First-principles data

Calculations on WCl₅ on bare La₂O₃(0001) in its hexagonal polymorph (coverage 0.83 × 10¹⁴ cm⁻², molecular state) with RPBE-D3//r2SCAN+rVV10 (remark: not checked against measurements) yield an adsorption energy, negative when adsorption is favourable of -2.82 eV.